Calculations on orthorhombic Hg5S3SeTe (Imm2, orthorhombic) with Stillinger-Weber (force field) yield a bulk modulus K of 57 GPa.